Simulation summary

ordered Al0.25In0.5Ga0.25Te0.25Se0.75 in Cm was studied in DFT-LDA, where its effective mass of electrons equals 0.10 mₑ. A sheet of 3R-MoS2 in R3m (2 layers) was studied in r2SCAN+rVV10 (remark: doubtful), where its EA equals 4.32 eV. In the lab, MoS2 (P63/mmc) shows an electron affinity of 4 eV. Y3LiS3Te2 in P-62m was studied in SCAN, where its formation energy from the elements equals -1.55 eV/atom. Within GGA-PBEsol, strontium replacing lanthanum in Fe2LaCeSi2 in P4mm (sublattice concentration 1/4) is found to have a cell length a of 4.034 Å, a lattice constant c of 6.872 Å, a mean dopant-site bond length (CN = 10) of 3.188 Å and a lattice volume change on a per-atom basis of 0.803 %. Within WC, rubidium cadmium fluoride in Pm-3m is found to have an atomic volume of 17.1 Å³/atom. Within DFT-LDA, a (001)-oriented surface of gadolinium antimonide in Fm-3m (9.2 Å thick layer) is found to have a mean distance to the closest neighbouring atom of 3.022 Å, a vertical distance between the film's topmost and bottommost nuclei of 6.260 Å and a shortest nearest-neighbor distance of 2.981 Å. A (11-20)-oriented surface of B2PSb in P3m1 (5.2 Å thick layer) was studied in GGA-PBEsol, where its electron work function equals 5.42 eV. Within GGA-PBE, the (11-20) surface of YZnPO in R-3m (5.8 Å film) is found to have a valence band maximum below the vacuum level of 4.04 eV.